Simulation summary

[r2SCAN meta-GGA] Cu (Fm-3m), Ti-O pair (Ti on Cu's site and interstitial O), 108-site supercell, 4.12 Å apart, sharing 1 host neighbour, O beside 6 Cu: change in relaxation volume upon pair formation = -0.1 Å³, largest shift in position of any host atom = 0.22 Å, Ti Bader charge = 1.39 e, minimum Ti-Cu distance = 2.50 Å, Ti off-site displacement = 0.05 Å, O Bader charge = -1.15 e
[r2SCAN meta-GGA] Al (Fm-3m), Mo-O pair (Mo on Al's site and interstitial O), 108-site supercell, 2.19 Å apart, sharing no host neighbours, O beside 3 Al: change in relaxation volume upon pair formation = 3.0 Å³, largest shift in position of any host atom = 0.14 Å, Mo Bader charge = -1.97 e, minimum Mo-Al distance = 2.64 Å, Mo off-site displacement = 0.25 Å, O Bader charge = -1.75 e